Calculated properties

Q: What does vdW-DF give for In<sub>2</sub>Ga<sub>3</sub>AlSb<sub>4</sub>As<sub>2</sub> (Cm, no. 8) (remark: doubtful: it includes the strain energy of another functional's geometry)?
A: The excess enthalpy over a mechanical mixture of Cm In<sub>2</sub>Ga<sub>3</sub>AlAs<sub>6</sub> and Cm In<sub>2</sub>Ga<sub>3</sub>AlSb<sub>6</sub> is 27.51 meV/atom.